Computed values

the gas-phase dissociation GeEt2⁻ → GeEt⁻ + C2H5 was studied in ωB97M-V//ωB97X-D3(BJ) (remark: not checked against measurements), where its energy change on dissociation at 0 K equals 2.34 eV. Within ωB97M-V//ωB97X-D3(BJ), the gas-phase dissociation GePhCl3⁺ → GePhCl2⁺ + Cl (remark: not checked against measurements) is found to have an energy change on dissociation at 0 K of 1.77 eV. the gas-phase dissociation AlMe2(NSi2H6)⁻ → AlMe2⁻ + NSi2H6 was studied in ωB97M-V//ωB97X-D3(BJ) (remark: not checked against measurements), where its energy change on dissociation at 0 K equals 4.24 eV. Within ωB97M-V//ωB97X-D3(BJ), the gas-phase dissociation SnMe(NMe2)3⁻ → SnMe(NMe2)2 + NMe2⁻ (remark: not checked against measurements) is found to have an energy change on dissociation at 0 K of 2.12 eV. Within ωB97M-V//ωB97X-D3(BJ), S⁺ elimination from OsS3⁺ in vacuum to yield OsS2 (remark: not checked against measurements) is found to have an energy change on dissociation at 0 K of 5.62 eV. Within ωB97M-V//ωB97X-D3(BJ), the gas-phase dissociation Mn(OAc)2⁺ → Mn(OAc) + OAc⁺ (rearranged) (remark: not checked against measurements) is found to have an energy change on dissociation at 0 K of 4.47 eV. the gas-phase dissociation CHF2CF2CH2F⁻ (in loosely held pieces) → CHF2CFCH2F⁻ (as loosely held pieces) + F (parent molecule: 1,1,2,2,3-pentafluoropropane) was studied in ωB97M-V//ωB97X-D3(BJ) (remark: not checked against measurements; the ion is at best metastable), where its energy change on dissociation at 0 K equals 2.36 eV. Within ωB97M-V//ωB97X-D3(BJ), the gas-phase dissociation WO(OMe)2⁺ → WO(OMe) + OCH3⁺ (rearranged) (remark: not checked against measurements) is found to have an energy change on dissociation at 0 K of 4.76 eV. Within ωB97M-V//ωB97X-D3(BJ), the gas-phase dissociation MoBr(CO)4⁺ → MoBr(CO)3⁺ + CO (remark: not checked against measurements; far from the other functionals; a ground state's spin is unsure) is found to have an energy change on dissociation at 0 K of 1.19 eV. Within ωB97M-V//ωB97X-D3(BJ), the gas-phase dissociation AlH(NMe2)2⁻ → Al(NMe2)2⁻ + H (remark: not checked against measurements; the ion is at best metastable) is found to have an energy change on dissociation at 0 K of 2.23 eV. Within ωB97M-V//ωB97X-D3(BJ), the gas-phase dissociation TaF5(NCMe)⁻ → TaF4(NCMe) + F⁻ (NCMe: acetonitrile) (remark: not checked against measurements) is found to have an energy change on dissociation at 0 K of 3.95 eV. Within ωB97M-V//ωB97X-D3(BJ), F⁺ elimination from CF3OCF3⁺ in vacuum to yield CF3OCF2 (parent molecule: bis(trifluoromethyl) ether) (remark: not checked against measurements) is found to have an energy change on dissociation at 0 K of 9.94 eV. Within ωB97M-V//ωB97X-D3(BJ), the gas-phase dissociation TiCl4(NMe3)⁻ → TiCl3(NMe3)⁻ + Cl (remark: not checked against measurements; far from the other functionals) is found to have an energy change on dissociation at 0 K of 4.13 eV. removal of one neutral OH fragment from the free VO(OH)3⁻ ion to leave VO(OH)2⁻ was studied in ωB97M-V//ωB97X-D3(BJ) (remark: not checked against measurements; unsure, as CCSD(T) disagrees), where its energy change on dissociation at 0 K equals 4.17 eV. Within ωB97M-V//ωB97X-D3(BJ), the gas-phase dissociation IrCp(CO)(PH3)⁺ → IrCp(PH3) + CO⁺ (remark: not checked against measurements) is found to have an energy change on dissociation at 0 K of 10.45 eV. Within ωB97M-V//ωB97X-D3(BJ), the gas-phase dissociation CF3COOH⁺ → CF3CO2⁺ (as loosely held pieces) + H (parent molecule: trifluoroacetic acid) (remark: not checked against measurements) is found to have an energy change on dissociation at 0 K of 0.87 eV. the gas-phase dissociation SiCl2(NHMe2)⁺ → SiCl(NHMe2) + Cl⁺ was studied in ωB97M-V//ωB97X-D3(BJ) (remark: not checked against measurements), where its energy change on dissociation at 0 K equals 9.99 eV. Within ωB97M-V//ωB97X-D3(BJ), the gas-phase dissociation GaH2(OtBu)⁻ → GaH2 + OtBu⁻ (remark: not checked against measurements) is found to have an energy change on dissociation at 0 K of 2.48 eV. the gas-phase dissociation Mg(allyl)2⁻ (rearranged) → Mg(allyl)⁻ + allyl was studied in ωB97M-V//ωB97X-D3(BJ) (remark: not checked against measurements), where its energy change on dissociation at 0 K equals 1.40 eV. Within ωB97M-V//ωB97X-D3(BJ), the breakup of the free negative ion CFClBr⁻ into CClBr and F⁻ fragments (remark: not checked against measurements) is found to have an energy change on dissociation at 0 K of 3.07 eV. Within ωB97M-V//ωB97X-D3(BJ), the gas-phase dissociation Mo(tBu)F5⁻ → Mo(tBu)F4 + F⁻ (remark: not checked against measurements) is found to have an energy change on dissociation at 0 K of 3.40 eV. Within ωB97M-V//ωB97X-D3(BJ), the gas-phase dissociation Mg(SiH3)2⁺ → Mg(SiH3) + SiH3⁺ (remark: not checked against measurements) is found to have an energy change on dissociation at 0 K of 2.57 eV. the gas-phase fragmentation of the rearranged CuO2⁺ cation to CuO⁺ and atomic oxygen was studied in ωB97M-V//ωB97X-D3(BJ) (remark: not checked against measurements; the double hybrid and the other functionals disagree), where its energy change on dissociation at 0 K equals 1.57 eV. the gas-phase dissociation AlMe2Br⁻ → AlMeBr + CH3⁻ was studied in ωB97M-V//ωB97X-D3(BJ) (remark: not checked against measurements), where its energy change on dissociation at 0 K equals 3.87 eV.